{"compound": "triclinic Ga4Al4AsSb7", "space_group": "P1", "system": "As_Ga^{0} center (site 1 of 4), 32-atom simulation cell", "method": "r2SCAN+D3(BJ)", "theoretical widest gap near the Fermi level [eV]": 0.370, "theoretical gap between filled and empty levels [eV]": 0.370}
{"compound": "tetragonal NdSbTe(001) surface", "space_group": "P4/nmm", "system": "9.2 Å thick film", "method": "r2SCAN meta-GGA", "largest spin moment on one atom [μB]": 2.802}
{"compound": "monoclinic V2Pd5(001) surface", "space_group": "C2/c", "system": "10.5 Å thick film", "method": "HSE06 hybrid DFT", "theoretical band gap [eV]": 0.00}
{"compound": "NbRu3", "space_group": "P63/mmc", "system": "(0001) surface, 6.5 Å film", "method": "HSE06 hybrid DFT", "remark": "doubtful: it includes the strain energy of another functional's geometry", "surface energy [J/m²]": 2.45}
{"compound": "rhombohedral RhCoPt2(11-20) surface", "space_group": "R-3m", "system": "6.7 Å thick film", "method": "HSE06 hybrid DFT", "theoretical band gap [eV]": 0.00}
{"compound": "Cu6InSi", "space_group": "Pmm2", "system": "neutral Si-on-Cu antisite (site 4 of 4), 32-atom cell", "method": "HISS", "density of states within about 0.4 eV of the Fermi level [states/eV per atom]": 0.196}
{"compound": "tetragonal Nb2Ir6Al3Si", "space_group": "I4mm", "method": "DFT (PBEsol)", "volume [Å³ per atom]": 14.0}
{"compound": "Mo10Si5P", "space_group": "C2", "system": "neutral Si-on-Mo antisite (6-fold site), 32-atom cell", "method": "DFT-LDA", "density of states within about 0.4 eV of the Fermi level [states/eV per atom]": 0.722}
{"compound": "trigonal Mg2ScPd2", "space_group": "P-3m1", "system": "Ag_Mg center, substituted fraction x = 1/12", "method": "DFT-LDA", "density of states within about 0.4 eV of the Fermi level [states/eV per atom]": 0.530}
{"compound": "hexagonal CaCo6Sb4", "space_group": "P-6m2", "system": "V_Co^{0} center (11-fold site), 33-atom simulation cell", "method": "DFT (PBEsol)", "density of states within about 0.4 eV of the Fermi level [states/eV per atom]": 0.796, "spin polarisation near the Fermi level [%]": -5.44, "net spin moment of the cell [μB]": 2.126, "largest spin moment on one atom [μB]": 0.326}
{"compound": "SiS2", "space_group": "P21/c", "method": "HSE06+D3(BJ)", "theoretical widest gap near the Fermi level [eV]": 4.081, "theoretical gap between filled and empty levels [eV]": 4.081}
{"compound": "tetragonal Ba2As(100) surface", "space_group": "I4/mmm", "system": "12.3 Å thick film", "method": "HSE06 hybrid DFT", "theoretical band gap [eV]": 0.00}